Calculated properties

With r2SCAN+rVV10, we obtain for a 5-atom silver cluster supported on β-Si₃N₄(101̄0) bearing 4.5 NH₂ and 4.5 NH per square nanometre (lowest flat-lying form) a minimum Ag-Ag interatomic distance in the cluster of 2.60 Å, a shortest interatomic distance to N in the surface of 2.26 Å, a Q_Bader of the cluster of -0.09 e, a sum of the Hirshfeld spin moments of the cluster atoms of 0.8 μ_B and an adhesion energy relative to the free cluster frozen in its supported geometry (positive = bound) of 3.47 eV.